[HSE06+D3(BJ)] ScBi₂SbTe₆ (Pm), As_Te (site 1 of 6), 1 out of 24 (remark: doubtful): substitution energy = 1.01 eV